Calculated properties

According to r2SCAN with the gap of HSE06, with independent particles, stannite-type CuZn2GaS4 has a maximum principal index of refraction at λ = 1310 nm of 2.42.
According to r2SCAN with the gap of HSE06, with independent particles, silicon ditelluride (I-42d) has a maximum principal index of refraction at λ = 1310 nm of 3.15.
At the r2SCAN with the gap of HSE06, with independent particles level, beta-NaFeO2-type magnesium silicon nitride shows a maximum principal index of refraction at λ = 1310 nm of 1.98.
According to r2SCAN with the gap of HSE06, with independent particles, ScInTe3 (Cmc21) has a maximum principal index of refraction at λ = 1310 nm of 3.29.